DFT results

- bare α-Al2O3(0001), surface Al atom (bonded to 3 O, and to F of the adsorbate; 0.3 Å above the adsorbate-free surface's top heavy atom) beside intact adsorbed ClF3, coverage 0.73 per nm²: r2SCAN ΔSCF on r2SCAN+rVV10 geometries (remark: its lab check passed, but had no case like this; at best metastable, as a reacted form is lower) Al 2p3/2 chemical shift referenced to the substrate's own Al 2p3/2 line 0.01 eV, initial-state contribution to the substrate-referenced aluminum 2p3/2 binding-energy shift -0.41 eV, final-state contribution to the Al 2p3/2 core-level shift relative to the substrate peak 0.42 eV